{"compound": "Ca₃MgAs₂N₆", "space_group": "P1, triclinic", "method": "r2SCAN+D4", "remark": "doubtful: it includes the strain energy of another functional's geometry", "energy of mixing from Mg2AsN3 and Ca2AsN3 in the Cmc21 structure [meV/atom]": 19.42}
{"compound": "CaMg₃As₂N₆", "space_group": "P1, triclinic", "method": "PBEsol+D3(BJ)", "remark": "doubtful: it includes the strain energy of another functional's geometry", "energy of mixing from Mg2AsN3 and Ca2AsN3 in the Cmc21 structure [meV/atom]": 13.84}